Calculations on S_W in free-standing monolayer Janus 2H-WSSe with r2SCAN+rVV10 yield a preferred charge state when the Fermi level lies at the middle of the band gap of 0.00 e. With rev-vdW-DF2, we obtain for an ordered monolayer of the thiol C18H38S (R-SH → RS* + H*, R = octadecyl, H* on a surface anion) on unmodified GaN (10-10) surface (4.06 molecules per nm², 2 per cell) a tail gauche bond count of 0 per cell, an average number of bonds to the surface of 1.5 per molecule and a mean bond length between adsorbate S and surface Ga of 2.42 Å. With DFT (r2SCAN), we obtain for a-In-Sn-Zn-O with an In:Sn:Zn atomic ratio of 1:1:1 (remark: a learned potential made the glass; not checked against measurements) a percentage of In atoms with coordination number 4 of 2 %, a percentage of In atoms with coordination number 5 of 37 %, a percentage of In atoms with coordination number 6 of 59 % and a percentage of In atoms with coordination number 7 of 2 %. Calculations on RuSi(110) (CsCl type, Ru/Si-terminated): cyclo[C(CH2CH3)(SiCl3)CHCHCHCH]* → cyclo[C(CH2CH3)(SiCl2)CHCHCHCH]* + Cl* with optB88-vdW//rev-vdW-DF2 (remark: not checked against measurements) yield a reaction energy with each species adsorbed separately of -0.99 eV. With transition-state theory on ωB97M-V//r2SCAN+rVV10, we obtain for the reaction O-SiH2(NEt2)* + N2O → O-SiH(NEt2)(OH)* + N2 (oxidant's insertion; following O-H* + SiH2(NEt2)2 → O-SiH2(NEt2)* + HNEt2; the grafted Si is bonded to one O of the surface) on α-cristobalite SiO2(101) with 4.9 single silanols per nm² (1.63 nm² cell) (remark: not checked against measurements) a log10 k_ads→TS (k in s⁻¹) at 300 °C of -6.8 and a log10 k_ads→TS (k in s⁻¹) at 400 °C of -3.9. With scalar-relativistic r2SCAN, we obtain for a two-atom system of uncharged Na and Te in free space (lowest electronic state found, the interaction energy over the bare nuclei's repulsion) (remark: not checked against measurements) a screening function Φ(R = 0.7 Å) of 0.0337, a screening function Φ(R = 0.8 Å) of 0.0244, a screening function Φ(R = 0.9 Å) of 0.0171, a screening function Φ(R = 1 Å) of 0.0119, a screening function Φ(R = 1.1 Å) of 0.00842 and a screening function Φ(R = 1.2 Å) of 0.00604. With r2SCAN-D4//ωB97X-D3(BJ), we obtain for gaseous CH3F (name: fluoromethane) (remark: this method's mean absolute error is over its lab check's limit) an ionization energy without geometry relaxation of 12.81 eV. With B2GP-PLYP-D3(BJ)//ωB97X-D3(BJ), we obtain for gaseous WF5(NHMe) (name: pentafluoro(methylamido)tungsten) (remark: not checked against measurements; the ion is at best metastable) an ionization energy (adiabatic) of 9.67 eV. With r2SCAN with HSE06 band edges, we obtain for tantalum at an interstitial site in Dy2O3 (Ia-3) (remark: a lower state may be missing) a max. stable charge state q of 5 e and a lowest stable defect charge state of -1 e. With r2SCAN+rVV10, we obtain for a Cl atom (bonded to Zr; one of 4 alike) of intact adsorbed ZrCl4 on Si0.5Ge0.5(100)-(2×1), with one H on each dimer atom (coverage 0.82 per nm²) (remark: one random arrangement of the alloy) an interatomic distance between bonded Cl and Zr atoms of 2.33 Å and a height above the topmost non-hydrogen atom of the adsorbate-free surface of 4.2 Å. Calculations on the reaction CH3NH2* → CH3* + NH2* on Si-terminated ZrSi2(021) (axes c < a < b) with optB88-vdW//rev-vdW-DF2 (remark: not checked against measurements) yield a reaction energy with each species adsorbed separately of -1.77 eV. Calculations on the reaction Ti-O + H2O → Ti-OH + H-O of one molecule with one Ti-O bond in SrTiO3 glass (at one 1.8 Å bond picked for a low transition state, with the attacked Ti bonded to 5 O, and the leaving O to 1 Ti and 3 Sr at angles of 100°, 100° and 106° to the bond) with PBE0-D3(BJ) on r2SCAN+rVV10 geometries (remark: a learned potential made the glass) yield a calculated electronic gap of the cell at k = 0 before the gas molecule enters of 5.65 eV and a calculated Eg (supercell, Γ, pre-reaction complex) of 5.60 eV. With HSE06 on r2SCAN geometries, we obtain for an O atom (bonded to 2 In and 1 Zn; 3.83 Å from the defect) at interstitial H (charge -1; as H on metal; nearest metals Zn at 1.7 Å, In at 2.0 Å, In at 2.6 Å, Zn at 3.0 Å and Ga at 3.1 Å) in amorphous indium gallium zinc oxide with an atomic ratio of In:Ga:Zn = 5:1:6 (remark: such values missed their lab check; a learned potential made the glass; usually not the lowest form at this charge) a ¹⁷O QCC (C_Q) of 5.97 MHz. Calculations on the reaction [Al(H2O)6]³⁺ + SO3²⁻ ⇌ [Al(HSO3)(OH)(H2O)4]⁺ + H2O in aqueous solution (ligand, in any protonation state: sulfite) with LC-ωPBE-D3(BJ)/SMD//B3LYP-D4 with no outer waters (remark: the same calculation in ωB97M-V/SMD missed its lab check; the method's mean absolute error on like measurements is 8.8 log units) yield a lg K for complex formation at 25 °C of 25.9. With PBE0-D3(BJ), we obtain for the gas-phase reaction PF3 + NH3 → PF2(NH2) + HF an absolute value of the TS imaginary frequency of 587 cm-1, a dTS(N-H), breaking bond of 1.138 Å, a dTS(P-F), breaking bond of 2.129 Å, a F-H distance of the forming bond at the TS of 1.312 Å and a P-N distance of the forming bond at the TS of 1.835 Å. Calculations on a free-standing (-111) film of 5 cation layers cut from monoclinic (P21/c) ZrO2 (with 3 HCl taken up on each face per 44 Å² cell) with LDA on r2SCAN+rVV10 geometries (remark: not checked against measurements; sensitive to the arrangement of H) yield an absolute vacuum-level difference between the two surfaces of 0.00 eV. With hybrid DFT (HSE06), we obtain for W_Ga-F complex near the a-Al2O3/a-InGaZnO4 interface (2.4 Å into the amorphous InGaZnO4 from interface 1) (remark: one site in one model; shallow levels aren't counted; includes a wider rearrangement of the stack) a charge state stable throughout the band gap of amorphous InGaZnO4 of 2 e. With DFT (PBEsol), we obtain for Ca-substituted perovskite SrTiO3 (5 Ca on Sr sites per 8 formula units) (one quasi-random cell, stress-free, space group Pm, pseudocubic axes a ≤ b ≤ c) (remark: the same calculation in r2SCAN+rVV10 missed its lab check; the perovskite cell's tilts and polarity may come from its cation order; the cell is polar, so this may be a frozen ferroelectric's response; omits the quantum motion that keeps real SrTiO3 non-polar) a soft-mode frequency along the a axis of 70 cm-1, a soft-mode frequency (E ∥ b) of 79 cm-1, a frequency of the c-polarised soft phonon of 97 cm-1, a fraction of the a-axis ionic permittivity due to the soft mode of 0.94, a fraction of the b-axis ionic permittivity due to the soft mode of 0.20 and a fraction of the c-axis ionic permittivity due to the soft mode of 0.13. With rev-vdW-DF2, we obtain for Al(CH3CH(CH2)CH3) adsorbed on Al/Ni-terminated NiAl(110) (remark: this method missed its lab check) a formation energy E_f with respect to solid aluminum and gaseous CH4 and H2 of 1.49 eV. With LAK on r2SCAN geometries, we obtain for an O atom (bonded to 1 In and 2 Ga; 2.77 Å from the defect) at an O vacancy holding one H (charge -1; as H on metal; the missing O was bonded to 1 Ga and 2 Zn; nearest metals Ga at 1.8 Å, Zn at 2.1 Å, Zn at 2.6 Å, In at 2.9 Å and Ga at 3.1 Å) in low-density a-InGaZnO4 (ρ = 5.53 g/cm³) (remark: such values missed their lab check; a learned potential made the glass; the structure isn't a minimum in HSE06; it may ionize in a larger cell; metals trap two of the electrons, and in HSE06 such forms are almost never as stable as charge +1; includes a lasting rearrangement of the glass) a ¹⁷O QCC (C_Q) of 4.50 MHz. Calculations on Ru on In's site in InAl7N8 (Cm) (an ordered alloy) with DFT (r2SCAN) yield a shortest Ru–N bond length, q = 0 of 2.00 Å, a displacement of Ru from the lattice site in charge state 0 of 0.17 Å, a shortest Ru–N bond length, q = -2 of 2.11 Å and a displacement of Ru from the lattice site in charge state -2 of 0.28 Å. With rev-vdW-DF2, we obtain for a 3-atom W cluster on Si(100)-(2×1):H with one H on each dimer atom (lowest form found, including any reaction with the surface) (remark: the same calculation in r2SCAN+rVV10 missed its lab check; an atom lies within the surface; includes the cost of raising sunken adatoms to the surface; it reacts with the surface, and a lower structure may well be missing) an island binding energy per atom with respect to well-separated adatoms (> 0 if bound) of 1.77 eV. With PBE0-D3(BJ)//ωB97X-D3(BJ), we obtain for the gas-phase ion-pair formation e⁻ + TaF4(NHMe) → TaF3(NHMe)⁺ + F⁻ + e⁻ (remark: not checked against measurements) a thermodynamic threshold energy at 0 K of 9.37 eV. With scalar-relativistic ωB97M-V, we obtain for a two-atom system of uncharged Ge and Pb in free space (lowest electronic state found, relative to the separate atoms) (remark: not checked against measurements; lacks spin-orbit coupling, which matters here) an interatomic potential energy U(r) at r = 1.1 Å of 136.6 eV, an interatomic potential energy U(r) at r = 1.2 Å of 86.11 eV, an interatomic potential energy U(r) at r = 1.3 Å of 54.76 eV, an interatomic potential energy U(r) at r = 1.4 Å of 34.89 eV, an interatomic potential energy U(r) at r = 1.5 Å of 22.08 eV and an interatomic potential energy U(r) at r = 1.6 Å of 13.71 eV. Calculations on *CH3C(N)NH2 → *CH3C(N)NH + *H over Co(0001) with r2SCAN+rVV10//rev-vdW-DF2 (remark: not checked against measurements) yield a reaction energy with each species adsorbed separately of -0.33 eV. Calculations on magnesium replacing hafnium complexed with an oxygen vacancy in baddeleyite-type HfO2 (charge +1, spin 1/2, on the O site with 3 Hf at a mean 2.08 Å, about C1 symmetry, nucleus: O with 1 Mg at 2.18 Å and 2 Hf at 2.18 to 2.28 Å, with the most spin) with PBEsol on HSE06 geometries (remark: this charge is never the stable one) yield a ¹⁷O isotropic hyperfine coupling constant of -23.2 MHz, a ¹⁷O anisotropic hfi parameter (A∥ − a)/2 of -89.9 MHz, a ¹⁷O quadrupolar coupling constant CQ of -9.60 MHz and a Voronoi spin population of the atom of 0.608 electrons. With rev-vdW-DF2, we obtain for a single W-for-Co substitution 0.9 Å under the mixed Co–Si termination of CoSi(100) (remark: this method missed its lab check on pure metals; the clean slab may be magnetic) an incorporation energy of W in place of Co with respect to crystalline W and ferromagnetic crystalline Co of 1.53 eV. With r2SCAN on r2SCAN+rVV10 geometries, we obtain for a C atom (bonded to 3 H and C; one of 3 alike) of gaseous tert-butanethiol (tBuSH) (isolated molecule) a ground-state q_Bader(C) of 0.04 e, a Bader charge on core-ionised C, counting the hole's positive charge of -1.08 e and an initial-state ΔBE(C 1s) range across like atoms (max − min) of 0.06 eV. Calculations on the gas-phase dissociative ionization e⁻ + SiH3(NEtMe) → SiH3⁺ + NEtMe + 2 e⁻ with CCSD(T)//ωB97X-D3(BJ) (remark: not checked against measurements) yield a thermodynamic threshold energy at 0 K of 11.90 eV. With DFT (r2SCAN), we obtain for Mo substituting for W at the (112) coherent twin boundary in W (Im-3m) (remark: not checked against measurements) an E_seg at the site nearest the fault plane, negative for binding of -0.006 eV and a segregation energy at the lowest-energy site near the fault (negative = bound) of -0.049 eV. With scalar-relativistic r2SCAN, we obtain for a two-atom system of uncharged He and Ar in free space (lowest electronic state found, spin-unrestricted) an expectation value of the total spin-squared operator S² at r = 0.05 Å of 0.00, an expectation value of the total spin-squared operator S² at r = 0.07 Å of 0.35, an expectation value of the total spin-squared operator S² at r = 0.1 Å of 0.61, an expectation value of the total spin-squared operator S² at r = 0.125 Å of 0.78, an expectation value of the total spin-squared operator S² at r = 0.15 Å of 2.00 and an expectation value of the total spin-squared operator S² at r = 0.2 Å of 2.00. Calculations on an O atom (neighbours Ga at 1.91 Å (which has 4 O), Ga at 1.91 Å (4 O), Zn at 2.01 Å (3 O), Zn at 2.14 Å (4 O); 2.68 Å from the defect) at an O vacancy holding one H (charge +1; as H on metal; the missing O was bonded to 1 Ga and 3 Zn; nearest metals Zn at 1.7 Å, Zn at 1.8 Å, Zn at 2.6 Å, Ga at 3.2 Å and Ga at 3.2 Å) in a-GaZnO (Ga:Zn = 1:1) with LAK ΔSCF on r2SCAN geometries (remark: not checked against measurements; a learned potential made the glass; includes a lasting rearrangement of the glass; without the cell's charged background, about 0.2 eV higher per unit of positive charge) yield a core-electron binding energy shift ΔCEBE of O 1s from the O mean in the defect-free film of 0.80 eV.